Simulation summary

Formula & Space group & Method & Remark & Net moment [μB/atom] \\
\hline
LaPd4Sn12 & Im-3 & DFT-r2SCAN & - & 0.00 \\
Mg5CdO6 & P-3m1 & DFT-r2SCAN & - & 0.00 \\
orthorhombic MgPd₂Si & No. 63 & DFT-r2SCAN & - & 0.00 \\
CaCo2Si3 & I4/mmm & DFT-r2SCAN & the magnetic order is undecided & 0.03 \\
orthorhombic GeSe & - & vdW-DF3-opt2 & - & 0.00 \\
tetragonal B₂HfNi₂ & No. 139 & DFT-r2SCAN & - & 0.00 \\
rhombohedral B₃Mo & No. 166 & DFT-r2SCAN & - & 0.00 \\
orthorhombic CuGeSi₂Sr₂ & No. 25 & r2SCAN+rVV10 & - & 0.00 \\